the reactant complex of the gas-phase ligand exchange NbH3Cp2 + AlCl3 → NbH2Cp2Cl + AlHCl2 (singlet) was studied in PBE0-D3(BJ)//ωB97X-D3(BJ) (remark: not checked against measurements), where its enthalpy change from the free reactants at 298 K equals -136.0 kJ/mol.
Within r²SCAN, the S_N–V_Ga pair in hexagonal gallium nitride (charge -1, C1 but nearly Cs symmetry, local vibrational mode: the 2nd highest of 4, in a phonon gap) is found to have a fractional contribution of the defect's sulfur atom to the kinetic energy of the mode of 0.32, a squared amplitude of the normalised mass-weighted eigenvector on a nearby N atom (highest value among 3 such atoms) of 0.13, a modal KE fraction (nearby N, 2nd highest value of 3) of 0.09, a kinetic energy distribution (KED) fraction for one gallium atom 2.24 Å from the defect's sulfur of 0.08, a fraction of the mode's kinetic energy on a nearby N atom (3rd largest contribution among 3 such atoms) of 0.04 and a kinetic energy distribution (KED) fraction for one gallium atom 2.26 Å from the defect's sulfur of 0.02.
Within r²SCAN, a Ga atom (bonded to 4 O; 3.34 Å from the defect) (the higher in coupling of 2 such) at an O vacancy (charge +2; the missing O was bonded to 2 In and 1 Ga; nearest metals In at 2.3 Å, In at 2.3 Å, Ga at 3.2 Å, Ga at 3.3 Å and Ga at 3.3 Å) in amorphous In-Ga-Zn-O (In:Ga:Zn = 1:1:2) (remark: such values missed their lab check; a learned potential made the glass; includes a lasting rearrangement of the glass) is found to have a ⁷¹Ga quadrupole coupling constant (C_Q) of 12.9 MHz and an asymmetry parameter η of the electric field gradient tensor of 0.72.
Within GGA-PBEsol, the band of the S-H stretch of SH bonded to Hf (one mode per cell) at the reacting site after the step O-HfI3* + H2S → O-HfI2(SH)* + HI (earlier: HfI4 binds at O-H and loses I as HI) on α-cristobalite SiO2(101) slab bearing 4.9 single silanols (≡Si-OH) per square nanometer of surface (1.6 nm² cell) (remark: not checked against measurements; the product may have lower forms) is found to have an out-of-plane IR intensity per cell of 0.1 km/mol.
Within LAK on r2SCAN geometries, an O atom (bonded to 1 In, 1 Ga and 1 Zn at 1.84 to 2.14 Å) in amorphous In-Ga-Zn-O (In:Ga:Zn = 10:1:1) (defect-free, quenched sample 5) (remark: such values missed their lab check; a learned potential made the glass; the sign means little, as η is near 1) is found to have an oxygen-17 quadrupolar coupling C_Q of 3.46 MHz.
the dissociation of adsorbed AlH(CH3)2F into adsorbed Al(CH3)2F and H on the Al/Ru-terminated RuAl(110) surface was studied in harmonic transition-state theory on RPBE//rev-vdW-DF2 (remark: the saddle has no imaginary mode on a rigid slab; the saddle is mainly another motion than the bond's breaking), where its decadic logarithm of the forward rate coefficient in s⁻¹ at 200 °C equals 12.4, its decadic logarithm of the forward rate coefficient in s⁻¹ at 300 °C equals 12.4, its decadic logarithm of the forward rate coefficient in s⁻¹ at 400 °C equals 12.4 and its common logarithm of the rate constant of the back reaction in s⁻¹ per site, at 300 °C and unit coverages equals 6.7.
The reaction Al(CH3)3(g) → Al(CH3)2* + CH3* (dissociative adsorption) at the two atoms of one dimer (bare Si and bare Si) on otherwise H-covered 3C-SiC(001)-2×1 (1.52 nm² cell) was studied in RPBE//r2SCAN+rVV10 (remark: not checked against measurements), where its adsorption energy before reaction (negative if bound) equals -0.09 eV and its E(product) − E(separated reactants) equals -2.11 eV.
Within ωB97M-V/SMD//B3LYP-D4 with 12 explicit outer waters, [Ta(C5H8NO4)(OH)4(H2O)] (solvent: water) (octahedral, singlet, ligand bound by 1 carboxyl O, protonated at amine N; ligand, in any protonation state: L-glutamate) is found to have a net IAO charge on the outer-sphere waters of 0.07 e.
Within r2SCAN+rVV10, C2H6 on a-Al2O3 with 7.2 F per nm² (coverage 0.90 per nm², intact) (remark: one small patch, and a learned potential made the glass; the surface is metastable, as it has a lower form) is found to have a surface deformation energy of 0.05 eV, a ΔE_def of the adsorbate of 0.02 eV, an interaction energy of the deformed adsorbate and surface of -0.44 eV and a nonlocal dispersion contribution to the adsorption energy of -0.16 eV.
Within r2SCAN on r2SCAN+rVV10 geometries, a surface O atom (bonded to 2 Hf, and to Si of the adsorbate; 0.1 Å below the adsorbate-free surface's top heavy atom) beside intact adsorbed SiCl4 on hydroxylated monoclinic HfO2(001) surface (7.6 bridging OH/nm²) (coverage 0.95 per nm²) is found to have a ground-state QTAIM charge of O of -1.49 e and a final-state partial charge on O from Bader analysis, including the charge of the core hole of -0.89 e.
Within PBE0-D3(BJ)/SMD//B3LYP-D4 with no outer waters, the aqueous conversion of [Cu(NH3)5(H2O)]³⁺ (octahedral, triplet) to [Cu(NH3)5]³⁺ (square pyramidal, singlet) (balanced by liquid water) (remark: not checked against measurements) is found to have a change in standard Gibbs free energy at 25 °C of 14.3 kJ/mol.
Within GGA-PBEsol, a single Fe atom adsorbed on monolayer hexagonal BN (remark: the same calculation in r2SCAN+rVV10 missed its lab check on barriers) is found to have a lowest hopping diffusion barrier of 0.087 eV.